When the amorphous phase of Mo72Si18O10 (melt-quenched) is calculated with PBEsol (remark: a learned potential made the glass), the shortest distance from O to the nearest O is 2.36 Å, the shortest distance from O to the nearest Si is 2.14 Å, the shortest distance from O to the nearest Mo is 1.98 Å, the shortest distance from Si to the nearest Si is 2.42 Å, the shortest distance from Si to the nearest Mo is 2.38 Å and the shortest distance from Mo to the nearest Mo is 2.38 Å.
We ran PBEsol on the amorphous phase of Ti45N30O25 (melt-quenched) (remark: a learned potential made the glass) and found that its shortest distance from O to the nearest O is 2.38 Å, its shortest distance from O to the nearest N is 2.37 Å, its shortest distance from O to the nearest Ti is 1.80 Å, its shortest distance from N to the nearest N is 2.46 Å, its shortest distance from N to the nearest Ti is 1.81 Å and its shortest distance from Ti to the nearest Ti is 2.55 Å.
We ran PBEsol on O atoms dispersed at random in the lattice interstices of orthorhombic dicobalt silicide (Pnma) (3.1 per 100 lattice sites, begun with parallel moments) and found that its shortest distance from O to the nearest O is 3.62 Å, its shortest distance from O to the nearest Si is 1.78 Å, its shortest distance from O to the nearest Co is 1.97 Å, its shortest distance from Si to the nearest Si is 2.77 Å, its shortest distance from Si to the nearest Co is 2.15 Å and its shortest distance from Co to the nearest Co is 2.37 Å.